Simulation summary

| formula | symmetry | method | remark | result |
|---|---|---|---|---|
| Ba2ZnO3 | C2/c, No. 15 | r2SCANh | without LO-TO splitting | maximum zone-center phonon frequency (no LO-TO splitting) 620 cm-1 |
| NiP | Pbca | r2SCAN+rVV10 | - | ΔH_f -0.48 eV per atom |